DFT-PBEsol run on Ti4NiPd (P4/mmm) finished: lowest zone-centre optic mode frequency (negative when imaginary) = 111.1 1/cm
DFT-r2SCAN run on Cu2ZnSiSe2Te2 (Fmm2, #42) finished: lowest zone-centre optic mode frequency (negative when imaginary) = 57.41 1/cm, mean κ_lat (T = 300 K) = 5.560 W/(m K), κl,avg (300 K, no isotope scattering) = 5.636 W/(m K)
DFT-r2SCAN run on Ir4P4Te3S (R3, #146) finished: lowest zone-centre optic mode frequency (negative when imaginary) = 106.6 1/cm
MACE-MPA-0 (machine-learned potential) run on Na2AgAsS4 (I-4, #82) finished: lowest zone-centre optic mode frequency (negative when imaginary) = 37.14 1/cm
MACE-MPA-0 (machine-learned potential) run on BaZn2Al2 (P4/mmm) finished: lowest zone-centre optic mode frequency (negative when imaginary) = 88.08 1/cm
DFT-PBEsol run on Be2Sn2P3As (C2, #5), (001) biaxial strain, ε = -1.2% finished: lowest zone-centre optic mode frequency (negative when imaginary) = 89.27 1/cm
DFT-PBEsol run on Ti4CrC4 (I4/m) finished: lowest zone-centre optic mode frequency (negative when imaginary) = 211.0 1/cm
DFT-r2SCAN run on Cd3Zn4Se7 (R3m), +2% biaxial strain in the (0001) plane, other dimensions held finished: lowest zone-centre optic mode frequency (negative when imaginary) = 22.41 1/cm